Computed values

We ran r2SCAN+rVV10 on monoclinic Sc2PuBr6 (C2/m, No. 12) and found that its valence band DOS mass is 2.2 m_e, its valence band effective density of states N_v at room temperature is 8e+19 per cm³ and its spacing between the uppermost valence band and the next one of like spin is 0.17 eV.

When orthorhombic Tl2BiGaO4 (Pmn21, No. 31) is calculated with r2SCAN+rVV10, the valence band DOS mass is 1.5 m_e, the valence band effective density of states N_v at room temperature is 4.5e+19 per cm³ and the ΔE(VB1–VB2) is 0.60 eV.

We ran r2SCAN+rVV10 on monoclinic As2O3 (P21, No. 4) and found that its valence band DOS mass is 1.6 m_e, its valence band effective density of states N_v at room temperature is 5.3e+19 per cm³ and its ΔE(VB1–VB2) is 0.22 eV.

When monoclinic GaVSe3 (P21/m, No. 11) is calculated with r2SCAN+rVV10, the valence band DOS mass is 1.9 m_e, the valence band effective density of states N_v at room temperature is 6.4e+19 per cm³ and the spacing between the uppermost valence band and the next one of like spin is 0.20 eV.

We ran r2SCAN+rVV10 on triclinic USe2I2 (P-1, No. 2) and found that its valence band DOS mass is 17 m_e, its valence band effective density of states N_v at room temperature is 1.8e+21 per cm³ and its spacing between the uppermost valence band and the next one of like spin is 0.00 eV.

We ran r2SCAN+rVV10 on triclinic Mg3Si4O10(OH)2 (P-1, No. 2) and found that its valence band DOS mass is 10 m_e, its valence band effective density of states N_v at room temperature is 8e+20 per cm³ and its ΔE(VB1–VB2) is 0.00 eV.

We ran r2SCAN+rVV10 on PtVS4 (P1) and found that its valence band DOS mass is 3.0 m_e, its valence band effective density of states N_v at room temperature is 1.3e+20 per cm³ and its spacing between the uppermost valence band and the next one of like spin is 0.24 eV.

We ran r2SCAN+rVV10 on orthorhombic IrSI (Pmmn, No. 59) and found that its valence band DOS mass is 0.46 m_e, its valence band effective density of states N_v at room temperature is 8e+18 per cm³ and its ΔE(VB1–VB2) is 0.71 eV.

When monoclinic C6H5O3PSn (Cc, No. 9) is calculated with r2SCAN+rVV10, the valence band DOS mass is 10 m_e, the valence band effective density of states N_v at room temperature is 7.9e+20 per cm³ and the ΔE(VB1–VB2) is 0.00 eV.

We ran r2SCAN+rVV10 on monoclinic NaReCl6 (C2/m, No. 12) and found that its valence band DOS mass is 8.0 m_e, its valence band effective density of states N_v at room temperature is 5.6e+20 per cm³ and its spacing between the uppermost valence band and the next one of like spin is 0.11 eV.

We ran r2SCAN+rVV10 on monoclinic LiTlSnS2 (C2/m, No. 12) and found that its valence band DOS mass is 0.59 m_e, its valence band effective density of states N_v at room temperature is 1.1e+19 per cm³ and its ΔE(VB1–VB2) is 0.63 eV.

We ran r2SCAN+rVV10 on monoclinic RhTeAt (C2/m, No. 12) and found that its valence band DOS mass is 1.9 m_e, its valence band effective density of states N_v at room temperature is 6.4e+19 per cm³ and its ΔE(VB1–VB2) is 0.36 eV.

We ran r2SCAN+rVV10 on monoclinic PdS2 (C2/m, No. 12) and found that its valence band DOS mass is 1.7 m_e, its valence band effective density of states N_v at room temperature is 5.3e+19 per cm³ and its ΔE(VB1–VB2) is 0.54 eV.

We ran r2SCAN+U+rVV10 on monoclinic MoO(OH) (P21/m, No. 11) and found that its valence band DOS mass is 1.6 m_e, its valence band effective density of states N_v at room temperature is 4.9e+19 per cm³ and its spacing between the uppermost valence band and the next one of like spin is 0.41 eV.

We ran r2SCAN+rVV10 on monoclinic AlCl3 (C2/m, No. 12) and found that its valence band DOS mass is 2.0 m_e, its valence band effective density of states N_v at room temperature is 7.1e+19 per cm³ and its ΔE(VB1–VB2) is 0.20 eV.

We ran r2SCAN+rVV10 on triclinic C6H6CdN4O4 (P-1, No. 2) and found that its valence band DOS mass is 7.5 m_e, its valence band effective density of states N_v at room temperature is 5.2e+20 per cm³ and its ΔE(VB1–VB2) is 0.06 eV.